| Crystal | System | Method | Remark | Initial-state Zn 1s binding-energy shift (relative to its element's mean in the defect-free film) [eV] | Initial-state Zn 1s binding-energy shift (relative to the same atom without the defect) [eV] |
|---|---|---|---|---|---|
| a-InGaZnO4 | Zn atom (neighbours O at 1.96, 1.96 and 2.04 Å; H at 1.63 Å; nearest metal Zn at 2.96 Å; 1.63 Å from the defect) at interstitial H (charge -1; as H on metal; nearest metals Zn at 1.6 Å, Zn at 1.7 Å, In at 3.2 Å, In at 3.2 Å and Ga at 3.3 Å) | r2SCAN | not checked against measurements; a learned potential made the glass; usually not the lowest form at this charge; without the cell's charged background, about 0.2 eV higher per unit of positive charge; with the core hole its sign may differ | 0.17 | 0.04 |
| amorphous InGaZnO_x (In/Ga/Zn molar ratio 1/1/2) | Zn atom (bonded to 4 O; 3.69 Å from the defect) at an O vacancy (charge 0; the missing O was bonded to 2 Ga and 1 Zn; nearest metals Ga at 1.6 Å, Ga at 1.6 Å, Zn at 2.4 Å, Zn at 3.2 Å and Zn at 3.6 Å) | r2SCAN | not checked against measurements; a learned potential made the glass; with the core hole its sign may differ | 0.22 | -0.02 |
| amorphous In-Ga-Zn oxide (In:Ga:Zn = 1:3:6) | Zn atom (bonded to 5 O; 3.31 Å from the defect) at an O vacancy (charge 0; the missing O was bonded to 1 In, 1 Ga and 1 Zn; nearest metals Ga at 1.7 Å, In at 1.8 Å, Zn at 2.5 Å, Zn at 3.3 Å and Zn at 3.5 Å) | r2SCAN | not checked against measurements; a learned potential made the glass; with the core hole its sign may differ | -0.01 | -0.11 |
| amorphous InGaZnO_x (In/Ga/Zn molar ratio 5/1/6) | Zn atom (bonded to 4 O; 3.37 Å from the defect) at interstitial H (charge -1; as a hydroxyl; nearest metals Zn at 2.4 Å, In at 2.6 Å, In at 2.8 Å, In at 2.9 Å and In at 3.1 Å) | r2SCAN | not checked against measurements; a learned potential made the glass; metals trap two of the electrons, and in HSE06 such forms are almost never as stable as charge +1; includes a lasting rearrangement of the glass; without the cell's charged background, about 0.2 eV higher per unit of positive charge; with the core hole its sign may differ | 0.39 | 0.17 |
| amorphous InGaZnO_x (In/Ga/Zn molar ratio 5/1/3) | Zn atom (bonded to 4 O; 3.74 Å from the defect) at an O vacancy (charge +2; the missing O was bonded to 2 In and 1 Zn; nearest metals Zn at 2.0 Å, In at 2.4 Å, In at 2.5 Å, In at 3.4 Å and In at 3.5 Å) | r2SCAN | not checked against measurements; a learned potential made the glass; without the cell's charged background, about 0.2 eV higher per unit of positive charge; with the core hole its sign may differ | 0.21 | 0.03 |
| amorphous InGaZnO_x (In/Ga/Zn molar ratio 3/1/1) | Zn atom (bonded to 4 O; 2.37 Å from the defect) at interstitial H (charge -1; as a hydroxyl; nearest metals Zn at 2.3 Å, Zn at 2.4 Å, Ga at 2.5 Å, Ga at 2.6 Å and In at 2.6 Å) | r2SCAN | not checked against measurements; a learned potential made the glass; it may ionize in a larger cell; metals trap two of the electrons, and in HSE06 such forms are almost never as stable as charge +1; without the cell's charged background, about 0.2 eV higher per unit of positive charge; with the core hole its sign may differ | 0.33 | -0.24 |
| amorphous indium zinc oxide with an atomic In:Zn ratio of 1:5 | Zn atom (with a share of the trapped electrons; neighbours O at 1.97, 1.98 and 2.00 Å; nearest metal In at 2.80 Å; 4.17 Å from the defect) at interstitial H (charge -1; as a hydroxyl; nearest metals Zn at 2.4 Å, Zn at 2.4 Å, Zn at 2.6 Å, Zn at 2.8 Å and Zn at 2.9 Å) | r2SCAN | not checked against measurements; a learned potential made the glass; it may ionize in a larger cell; metals trap two of the electrons, and in HSE06 such forms are almost never as stable as charge +1; includes a lasting rearrangement of the glass; without the cell's charged background, about 0.2 eV higher per unit of positive charge; with the core hole its sign may differ | 0.54 | 0.29 |
| amorphous indium zinc oxide with an atomic In:Zn ratio of 1:3 | Zn atom (bonded to 4 O; 3.98 Å from the defect) at interstitial H (charge -1; as H on metal; nearest metals Zn at 1.7 Å, Zn at 1.8 Å, Zn at 2.5 Å, Zn at 2.6 Å and Zn at 3.0 Å) | r2SCAN | not checked against measurements; a learned potential made the glass; usually not the lowest form at this charge; includes a lasting rearrangement of the glass; without the cell's charged background, about 0.2 eV higher per unit of positive charge; with the core hole its sign may differ | -0.16 | -0.26 |
| amorphous InGaZnO_x (In/Ga/Zn molar ratio 1/1/4) | Zn atom (bonded to 5 O; 4.00 Å from the defect) at an O vacancy holding one H (charge -1; as H on metal; the missing O was bonded to 4 Zn; nearest metals Zn at 1.9 Å, Zn at 2.1 Å, Zn at 2.1 Å, Zn at 2.8 Å and Zn at 3.0 Å) | r2SCAN | not checked against measurements; a learned potential made the glass; it may ionize in a larger cell; metals trap two of the electrons, and in HSE06 such forms are almost never as stable as charge +1; without the cell's charged background, about 0.2 eV higher per unit of positive charge; with the core hole its sign may differ | -0.22 | -0.09 |
| amorphous indium zinc oxide with an atomic In:Zn ratio of 2:1 | Zn atom (neighbours O at 1.90, 1.92 and 2.00 Å; H at 1.76 Å; nearest metal Zn at 3.13 Å; 1.76 Å from the defect) at an O vacancy holding one H (charge +1; as H on metal; the missing O was bonded to 3 In and 1 Zn; nearest metals Zn at 2.2 Å, In at 2.2 Å, In at 2.3 Å, In at 2.3 Å and Zn at 3.4 Å) | r2SCAN | not checked against measurements; a learned potential made the glass; without the cell's charged background, about 0.2 eV higher per unit of positive charge; with the core hole its sign may differ | 0.47 | 0.39 |
| amorphous InGaZnO_x (In/Ga/Zn molar ratio 1/3/2) | Zn atom (bonded to 4 O; 2.86 Å from the defect) at an O vacancy holding two H (charge +2; as one H on metal and a hydroxyl; the missing O was bonded to 2 Ga and 1 Zn; nearest metals Ga at 1.9 Å, Ga at 2.0 Å, Zn at 2.9 Å, Ga at 3.3 Å and Ga at 3.3 Å) | r2SCAN | not checked against measurements; a learned potential made the glass; without the cell's charged background, about 0.2 eV higher per unit of positive charge; with the core hole its sign may differ | 0.12 | 0.22 |
| amorphous In-Zn oxide (In:Zn = 1:2) | Zn atom (bonded to 4 O; 3.52 Å from the defect) at interstitial H (charge -1; as a hydroxyl; nearest metals Zn at 2.4 Å, Zn at 2.5 Å, In at 2.6 Å, In at 2.6 Å and In at 2.8 Å) | r2SCAN | not checked against measurements; a learned potential made the glass; it may ionize in a larger cell; metals trap two of the electrons, and in HSE06 such forms are almost never as stable as charge +1; includes a lasting rearrangement of the glass; without the cell's charged background, about 0.2 eV higher per unit of positive charge; with the core hole its sign may differ | -0.35 | 0.05 |
| amorphous InGaZnO_x (In/Ga/Zn molar ratio 3/1/2) | Zn atom (bonded to 4 O; 3.75 Å from the defect) at an O vacancy (charge 0; the missing O was bonded to 2 In, 1 Ga and 1 Zn; nearest metals Ga at 1.5 Å, In at 1.9 Å, Zn at 2.0 Å, In at 2.6 Å and Ga at 3.0 Å) | r2SCAN | not checked against measurements; a learned potential made the glass; with the core hole its sign may differ | -0.13 | -0.05 |
| amorphous gallium zinc oxide with an atomic Ga:Zn ratio of 2:1 | Zn atom (bonded to 3 O; to 4 O without the defect; 2.25 Å from the defect) at an O vacancy (charge 0; the missing O was bonded to 2 Ga and 1 Zn; nearest metals Ga at 1.5 Å, Ga at 1.7 Å, Zn at 2.2 Å, Ga at 3.2 Å and Ga at 3.3 Å) | r2SCAN | not checked against measurements; a learned potential made the glass; with the core hole its sign may differ | 0.63 | 0.86 |
| amorphous InGaZnO_x (In/Ga/Zn molar ratio 2/3/1) | Zn atom (bonded to 4 O; 2.89 Å from the defect) at an O vacancy (charge +2; the missing O was bonded to 1 In, 1 Ga and 1 Zn; nearest metals In at 2.8 Å, Zn at 2.9 Å, Ga at 3.1 Å, In at 3.3 Å and Ga at 3.5 Å) | r2SCAN | not checked against measurements; a learned potential made the glass; includes a lasting rearrangement of the glass; without the cell's charged background, about 0.2 eV higher per unit of positive charge; with the core hole its sign may differ | 0.27 | 0.43 |
| amorphous InGaZnO_x (In/Ga/Zn molar ratio 1/2/1) | Zn atom (bonded to 3 O; to 4 O without the defect; 2.89 Å from the defect) at interstitial H (charge -1; as a hydroxyl; nearest metals Ga at 2.4 Å, Zn at 2.5 Å, Zn at 2.5 Å, In at 2.6 Å and Ga at 2.8 Å) | r2SCAN | not checked against measurements; a learned potential made the glass; metals trap two of the electrons, and in HSE06 such forms are almost never as stable as charge +1; without the cell's charged background, about 0.2 eV higher per unit of positive charge; with the core hole its sign may differ | 0.16 | 0.24 |